Computed values

Crystal; System; Theory; Remark; Mean harmonic wavenumber weighted by IR intensity [cm^-1]
a-SiO₂ (4.1 OH/nm²); "band of the rock of CH3 bonded to Si (the highest in wavenumber of 3 such; 2 modes per cell) at the reacting site after the step O-H* + O-SiMe2(NMe2)* → (O)2SiMe2* + HNMe2 (earlier: SiMe2(NMe2)2 binds at O-H and loses NMe2 as HNMe2), slab model with a cell area of 1.5 nm²"; r²SCAN+rVV10; "such values missed their lab check in r2SCAN+rVV10; one small patch, and a learned potential made the glass; the product may have lower forms"; 876